Calculated properties

r2SCAN run on Pd2MgSi2 (space group I4/mmm), (103) slab finished: γ_surf = 0.97 J m⁻²
HSE06 run on BaSrIrH5 (space group Imm2) finished: calculated lowest direct bandgap = 1.16 eV
r2SCAN run on TaBi3O7 (space group P-1) finished: ρ = 9.30 g/cm3, energy above the convex hull of competing phases = -3 meV per atom, cohesive energy E_c = 5.07 eV atom⁻¹; vs experimental value: TaBi3O7 (phase not stated): density = 9.327 g/cm³ (from XRD lattice parameters)
r²SCAN+rVV10 run on Hf2O3Se (space group P21) finished: enthalpy of formation = -3.12 eV atom⁻¹
PBE run on CrNiKF6 (space group P4/nmm) finished: enthalpy of formation = -2.37 eV atom⁻¹
r²SCANh run on BaO (space group I41md) finished: enthalpy of formation = -2.61 eV atom⁻¹; vs experimental value: BaO (NaCl type, Fm-3m): formation enthalpy = -553.5 kJ/mol (298 K)
HSE06 run on NeTl2Ca3O4 (space group R-3m) finished: calculated lowest direct bandgap = 3.00 eV
r²SCAN+rVV10 run on CdNa2Se2 (space group Cc) finished: cell volume per atom = 25.7 Å³ per atom
HSE06 run on TaPaRb2Se6 (space group P63/mmc) finished: calculated VBM–CBM gap = 0.00 eV
r²SCAN+rVV10 run on elpasolite LaLiCs2Br6 (space group Fm-3m) finished: enthalpy of formation = -2.11 eV atom⁻¹
r²SCAN+rVV10 run on SnCdTl2Se4 (space group P4/nbm) finished: enthalpy of formation = -0.55 eV atom⁻¹
DD-r²SCANH with spin-orbit coupling run on PtRb2S2 (space group Immm) finished: calculated VBM–CBM gap = 2.97 eV
PBEsol run on CaLiC2N (space group C2/m) finished: cell volume per atom = 12.4 Å³ per atom
optB86b-vdW run on HSi2O3Cl (space group R3m) finished: magnetic moment per atom = 0.00 Bohr magnetons per atom
r2SCAN run on TaInSr2O6 (space group C2) finished: ρ = 6.97 g/cm3, cohesive energy E_c = 6.04 eV atom⁻¹
r²SCAN+D4 run on TiI2F2 (space group Immm), no spin finished: cell volume per atom = 28.1 Å³ per atom